DFT results

formula & symmetry & case & theory & remark & result \\
\hline
monoclinic zirconia & No. 14 & pair made of a Nb dopant on a Zr site and a Si dopant on a Zr site, charge -1, C1 symmetry, local vibrational mode: the 2nd highest of 2, mainly a stretch of O-Si & r2SCAN & its lab check passed, but had no case like this & harmonic frequency ω 863 cm^-1; harmonic frequency with the defect's ²⁸Si replaced by ³⁰Si 856 cm^-1; harmonic wavenumber after ¹⁶O → ¹⁸O isotopic substitution of one oxygen atom 1.65 Å from the defect's silicon 835 cm^-1 \\
clean (-111) facet of m-HfO2 & - & band of the skeletal bend at N bonded to two C and two Hf (mixed with the antisymmetric Hf-N stretch of N bonded to two C and two Hf; skeletal bend at Hf bonded to N and six O; the lower in wavenumber of 2 such; one mode per cell) at the reacting site after the step SiMe3(NMe2) → SiMe3* + NMe2*, cell covering 1.3 square nanometres & rev-vdW-DF2 & such values missed their lab check in r2SCAN+rVV10; the product may have lower forms; less sure, as it couples to atoms that were held & harmonic frequency ω 364 cm^-1 \\